Simulation summary

When the complex formed by a lithium-for-gallium substitution and lithium in an interstitial position in β-gallium(III) oxide (C2/m, monoclinic) (charge 0, spin 1/2, on the Ga site with 4 O at a mean 1.84 Å, about C1 symmetry, nucleus: Ga with 6 O at 1.93 to 2.06 Å, 2.0 Å from the atom with the most spin) is calculated with r2SCAN on HSE06 geometries (remark: a lower, rearranged state exists; the isotropic part lacks core polarization; in a test radical the isotropic part was over 25% off the all-electron value), the ⁶⁹Ga isotropic hyperfine coupling is -63.6 MHz and the ⁶⁹Ga anisotropic hyperfine parameter b (A∥ = a + 2b) is 0.32 MHz.
When the reaction 1/3 [CuI]3(g) + 1/8 Si2H6(g) → Cu(s) + 1/4 SiI4(g) + 3/8 H2(g) is calculated with optB88-vdW//rev-vdW-DF2 (remark: this method missed its lab check, putting depositions too far uphill), the electronic energy of reaction is -0.54 eV, the ΔG_rxn (200 °C, each gas at 1 bar) is -0.52 eV, the ΔG_rxn (300 °C, each gas at 1 bar) is -0.52 eV and the ΔG_rxn (400 °C, each gas at 1 bar) is -0.51 eV.
When a neutral As atom on N's site in clean (101̄0) surface of AlN (A = 1.23 nm² per surface cell) is calculated with HSE06-D3(BJ)//r2SCAN+rVV10 (remark: r2SCAN+rVV10 missed its lab check; includes a rearrangement of the surface), the energy change on moving the atom from the sixth layer to the third layer is -0.51 eV.
We ran HSE06 on the complex formed by antisite carbon on the silicon sublattice and antisite silicon on the carbon sublattice in 4H-silicon carbide (P6₃mc, hexagonal) (global-minimum configuration found for each charge state) (remark: not checked against measurements) and found that its hydrostatic strain-induced shift in formation energy for charge state q = 0 at ΔV/V = -1.5% is 97 meV, its hydrostatic strain-induced shift in formation energy for charge state q = 0 at ΔV/V = +1.5% is -96 meV, its formation enthalpy change of the defect in charge state 0 with -2% equibiaxial strain in the (001) plane is 222 meV, its formation enthalpy change of the defect in charge state 0 with +2% equibiaxial strain in the (001) plane is -229 meV, its strain-induced shift in formation energy for the lowest-energy defect orientation, uniaxial stress along [100], -1% strain, q = 0 is 37 meV and its strain-induced shift in formation energy for the lowest-energy defect orientation, uniaxial stress along [100], +1% strain, q = 0 is -49 meV.
We ran detailed balance with unit sticking on RPBE//rev-vdW-DF2 on AlI* on Al-terminated Ni₂Al₃(101̄1) (remark: the same calculation in rev-vdW-DF2 missed its lab check on binding energies) and found that its log10 of the rate constant for desorption in s⁻¹ at 200 °C is -6.2, its log10 of the rate constant for desorption in s⁻¹ at 300 °C is -2.3 and its log10 of the rate constant for desorption in s⁻¹ at 400 °C is 0.4.
When wurtzite GaN with Ca on 16.7% of the cation sites and Zr on 16.7% of the cation sites ((0001) film at 0% biaxial strain, one quasi-random Ga32Ca8Zr8N48 cell) is calculated with r2SCAN+rVV10, the average Bader charge of Ga is 1.63 e, the average Bader charge of Ca is 1.45 e, the average Bader charge of Zr is 2.27 e and the average Bader charge of N is -1.71 e.
When the reaction Si-O + HBr → Si-Br + H-O of one molecule with one Si-O bond in La₂Si₂O₇ in non-crystalline form (mean value for 2 representative bonds) is calculated with r2SCAN on r2SCAN+rVV10 geometries (remark: the same calculation in r2SCAN+rVV10 missed its lab check on reaction energies; a learned potential made the glass; the search is unsure in glasses with a metal; many such bonds gave no path), the overall reaction energy from the free gas molecule and guest-free glass to the product (negative if downhill) is 1.33 eV.
When the reaction TiI4* → TiI3* + I* on Al-terminated Al3Ti(110) precovered with 3.6 CH3CH(CH2)CH3 per nm² (1.4 nm² cell) is calculated with harmonic transition-state theory on RPBE//rev-vdW-DF2 (remark: any barrier to entering the layer is left out; may be too fast, as any rise to the separated fragments isn't counted), the log10(reaction probability per collision from the gas) at 300 °C, site blocking by the layer ignored is -19.6.
When a C atom (in C2H5Zn; bonded to 2 H, C and Zn) of the adsorbed product of the step O-H* + ZnEt2 → O-ZnEt* + C2H6 on hydroxylated m-HfO₂(001) at a bridging OH coverage of 7.6 nm⁻² (coverage 0.95 × 10¹⁴ cm⁻²) is calculated with r2SCAN ΔSCF on r2SCAN+rVV10 geometries (remark: not checked against measurements; the product may have lower forms), the C 1s binding energy shift referenced to C bonded to 2 H, C and Zn in gaseous diethylzinc is -1.03 eV, the ΔE_i for C 1s relative to C bonded to 2 H, C and Zn in gaseous ZnEt2 is 0.00 eV and the final-state (screening) part of the C 1s shift (relative to C bonded to 2 H, C and Zn in gaseous ZnEt2) is -1.03 eV.
When La on Hf's site next to interstitial H in HfZrO4 (Pc) (polar orthorhombic phase, Hf and Zr in alternate (001) planes, charge +1, spin 1/2, about C1 symmetry, nucleus: O with 1 O at 2.07 Å, 1 Hf at 2.09 Å, 1 Zr at 2.11 Å and 1 La at 2.31 Å, with the most spin) is calculated with PBEsol on HSE06 geometries (remark: a lower, rearranged state exists), the isotropic ¹⁷O hyperfine constant A_iso is -38.5 MHz, the anisotropic ¹⁷O hyperfine coupling constant b (A∥ = a + 2b) is -69.3 MHz, the nuclear quadrupole coupling constant of ¹⁷O is -6.66 MHz and the atomic spin population (Voronoi partitioning) is 0.432 electrons.
When a slab of hexagonal wurtzite Zn₀.₆₇Mg₀.₃₃O(0001) in contact on both sides with the (0001) surface of short-circuited titanium electrodes (single-domain film 8 cation planes thick, less abundant cation ordered in zigzag chains, hexagonal close-packed titanium strained to match the film) is calculated with LDA on r2SCAN+rVV10 geometries (remark: not checked against measurements; an electrode reconstructed; an interface reacted; a band edge is near the Fermi level in r2SCAN+rVV10, so carriers may spill into the film), the E_⊥ in the film (normal to the film plane, negative if opposing P) is 1.2 MV/cm.
We ran HSE06 on the complex formed by a silicon-for-boron substitution and a boron vacancy in cubic boron arsenide (F4̄3m, cubic) (lowest-energy structure on the migration pathway) (remark: not checked against measurements) and found that its lowest eigenvalue of the elastic dipole tensor in charge state -2, with the Fermi level at the VBM (positive for lattice expansion) is 8.3 eV, its intermediate principal value of the elastic dipole tensor (positive = expansive) for charge state -2, Fermi level at the VBM is 10.7 eV and its P_1 in the -2 charge state for E_F = E_v (elastic dipole principal values ordered P_1 ≥ P_2 ≥ P_3, positive for dilatation of the crystal) is 11.0 eV.
When the gas-phase dissociative electron attachment e⁻ + NiMe2(cod) → NiMe2⁻ + cod (cod: 1,5-cyclooctadiene) is calculated with ωB97M-V//ωB97X-D3(BJ) (remark: not checked against measurements), the thermodynamic threshold (T = 0 K) is -0.20 eV.
When an ordered monolayer of the phosphonic acid C4H11O3P (R-PO(OH)2 → RPO3H* + ½ H2, R = butyl) on unmodified TiC (100) surface is calculated with rev-vdW-DF2 (remark: not checked against measurements; a small difference, which magnifies errors), the incremental reaction energy per added molecule (3.06 → 3.57 nm⁻², negative if exothermic) is -2.3 eV and the incremental reaction energy per added molecule (3.57 → 4.29 nm⁻², negative if exothermic) is -1.9 eV.
When C replacing O, plus added H, near the interface of an amorphous HfO₂ layer on amorphous InGaZnO₄ (1.0 Å from interface 2 on the amorphous InGaZnO₄ side) is calculated with r²SCAN (remark: one site in one model; not checked against measurements), the energy released on binding a free H atom, with the defect in charge state 0 both before and after is 2.59 eV and the energy released on binding a free H atom, with the defect in charge state -1 both before and after is 3.58 eV.
We ran HSE06 on r2SCAN geometries on an O atom (bonded to 2 In and 1 Ga; to 3 In and 1 Ga without the defect; 3.52 Å from the defect) at interstitial H (charge -1; as a hydroxyl; nearest metals Ga at 2.3 Å, In at 2.4 Å, In at 2.5 Å, In at 2.7 Å and In at 2.8 Å) in non-crystalline In-Ga oxide of metal composition In:Ga = 2:1 (remark: such values missed their lab check; a learned potential made the glass; it may ionize in a larger cell; metals trap two of the electrons, and in HSE06 such forms are almost never as stable as charge +1) and found that its nuclear quadrupole coupling constant C_Q of ¹⁷O is 5.12 MHz.
When near-interface H interstitial in HfSiO₄/Si(001) (HfSiO₄ on the lower Si(001) face, interface 2, 7.9 Å into the Si, bonded to 2 Si for q = +1, to 1 Si for q = -1) is calculated with TASK (remark: one site in one model; a metastable level in HSE06; the same calculation in HSE06 missed its lab check), the E_t − E_v (+1/0), Si is 0.62 eV and the E_t − E_v (0/-1), Si is 0.62 eV.
We ran r²SCAN on Ir on Ti's site in amorphous TiN (mean over sites) (remark: not checked against measurements; a learned potential made the glass; only 1 site gave a value; sites were chosen for an easy hop of the host's atom) and found that its binding energy of the solute–V_Ti pair at neighbouring sites (positive = bound) is 0.00 eV and its vacancy-hop activation energy relative to Ti self-diffusion (migration barrier difference minus binding energy) is -0.07 eV.
When the complex formed by a germanium-for-aluminum substitution and a nitrogen vacancy in w-aluminum nitride (spin magnetic moments of 0 and 1 μB in charge states 0 and -1, respectively, metastable in charge state 0) is calculated with HISS (remark: one charge is never the lowest (negative U); such barriers missed their lab check, and real ones can be far lower), the Marcus electron-capture barrier, q = 0 is 0.06 eV.
We ran HSE06 on r2SCAN geometries on an In atom (bonded to 5 O at 2.05 to 2.21 Å) in am-In₂O₃ (undefected host, quenched structure no. 6) (remark: such values missed their lab check, which had only other elements; a learned potential made the glass) and found that its ¹¹⁵In quadrupolar coupling constant C_Q is -192 MHz.
When indium(III) arsenide (F4̄3m, cubic) (pure shear stress on the (001) plane in the [110] direction) is calculated with r²SCAN, the stored elastic energy under 21% shear deformation is 140.1 meV atom⁻¹, the stored elastic energy under 24.5% shear deformation is 184.9 meV atom⁻¹, the stored elastic energy under 28% shear deformation is 233.3 meV atom⁻¹, the stored elastic energy under 31.5% shear deformation is 283.3 meV atom⁻¹, the stored elastic energy under 35% shear deformation is 333.2 meV atom⁻¹ and the stored elastic energy under 38.5% shear deformation is 393.9 meV atom⁻¹.
When the reaction HI* → H* + I* on Mo(110) precovered with 1.1 PhMe per nm² (in-plane cell area 1.75 nm²) is calculated with harmonic transition-state theory on optB88-vdW//rev-vdW-DF2 (remark: the same calculation in rev-vdW-DF2 missed its lab check on clean surfaces' barriers), the base-10 logarithm of the forward reaction rate constant in s⁻¹ at 200 °C is 12.6, the base-10 logarithm of the forward reaction rate constant in s⁻¹ at 300 °C is 12.6, the base-10 logarithm of the forward reaction rate constant in s⁻¹ at 400 °C is 12.7 and the log10 of the reverse reaction rate per site in s⁻¹ at unit coverages and 300 °C is -8.9.
We ran RPBE//r2SCAN+rVV10 on the etch step *PH + HCl(g) → Cl (on 1 In) + *PH-H (HCl splitting its H-Cl bond; once the site has reacted with 1 HCl) on unpassivated InP(110) surface (simulation cell of 1.47 nm²) (remark: not checked against measurements; other bonds change too) and found that its reaction energy of the same dissociation, from separated reactants to the lowest product found (bonding may differ from the equation) is -0.26 eV.
When gaseous GaMe2(hmds) (name: (bis(trimethylsilyl)amido)dimethylgallium) is calculated with B2GP-PLYP-D3(BJ)//ωB97X-D3(BJ), the IE_v is 8.32 eV.
We ran r2SCAN+rVV10 on the reaction O-H* + GeCl4 → O-GeCl3* + HCl (first ligand exchange) on hydroxylated α-phase Al₂O₃(0001) at 15.3 bridging OH per nm² (in-plane supercell area of 1.37 nm²) and found that its change in outward dipole moment per cell from the pre-reaction to the post-reaction surface (any gaseous product removed) is -0.41 e Å.
We ran r²SCAN on an O atom (bonded to 2 Ga and 1 Zn at 1.81 to 1.96 Å) in non-crystalline Ga-Zn oxide of metal composition Ga:Zn = 5:1 (undefected host, quenched structure no. 5) (remark: such values missed their lab check; a learned potential made the glass) and found that its nuclear quadrupole coupling constant C_Q of ¹⁷O is 4.80 MHz and its EFG asymmetry parameter η is 0.76.
We ran PBEsol on r2SCAN geometries on C on O's site (2.2 Å into the monoclinic HfO2(001) from the electrode's outer plane; nearest its centre are C at 0.0 Å, Ta at 1.9 Å and Hf at 2.2 Å) in a stack of monoclinic HfO2(001) between TaN(001) electrodes (remark: atoms' shifts narrowly missed their lab check; one small model of the interface; the stack has a lower, rebuilt form) and found that its initial-state Hf 4f XPS shift produced by the defect at a single atomic site 3.5 Å from its center is -0.15 eV, its initial-state O 1s XPS shift produced by the defect at a single atomic site 3.6 Å from its center is 0.02 eV and its initial-state O 1s XPS shift produced by the defect at a single atomic site 3.7 Å from its center is -0.13 eV.
When the band of the symmetric N-H stretch of weakly hydrogen-bonded NH2 bonded to Si (5 modes per cell) at the reacting site after the step N-H* + MoF6 → N-MoF5* + HF on β-Si3N4(0001) with 6.0 NH2 and 6.0 NH per nm² (1.5 nm² cell) is calculated with r2SCAN+rVV10 (remark: such values missed their lab check in r2SCAN+rVV10; other bonds also changed, which the equation doesn't show; the product may have lower forms; rough for a hydrogen-bonded group), the anharmonic frequency (Morse estimate) is 3359 cm-1.
We ran PBEsol on diffusion of the Sc self-interstitial along the Σ3 (112)[1-10] symmetric tilt grain boundary in L12 Al3Sc (remark: not checked against measurements; the defect's lowest form includes an antisite, and might come apart) and found that its point-defect segregation energy from bulk Al₃Sc (negative if exothermic) is -3.35 eV.
We ran one-shot HSE06 on r2SCAN+rVV10 orbitals and geometries on a substrate-free ZrO₂ film with a thickness of 6 cation layers, cut parallel to the (011) plane of the polar Pca21 crystal (polar axis along c, clean surfaces) (remark: not checked against measurements; includes the effect of the field from its faces' net charge; it may have no barrier to the lower form; only metastable) and found that its surface excess energy per unit area relative to the parent crystal, averaged over both sides is 1.647 J/m² and its energy with respect to the bulk monoclinic (P21/c) phase is 710.5 meV per cation.
When one Ar atom in MgAl₂O₄ in non-crystalline form (at one cell's bottleneck, in a ring of 4 Al, 1 Mg and 5 O atoms, centred 1.29 Å from the nearest atom of the undisturbed glass, closest contact Ar to Al 2.23 Å) is calculated with r2SCAN on r2SCAN+rVV10 geometries (remark: not checked against measurements; a learned potential made the glass; bonds of the glass change; a lower path may be missing), the energy barrier for permeation from the gas phase to the highest saddle point on the most favourable path through the glass is 5.66 eV and the overall diffusion barrier along the optimal minimum-energy path (MEP) through the glass, referenced to the lowest-energy site is 3.57 eV.
We ran TASK on r2SCAN geometries on GaN (P63mc) at a doping level of 1.2×10²¹ cm⁻³ (2.78% substitution of Ga by Zr) (periodic charge-neutral doping, pristine r2SCAN lattice constants, SOC not included) (remark: the same calculation in HSE06 missed its lab check) and found that its calculated energy gap change due to doping, between the band edges of host character is 0.045 eV.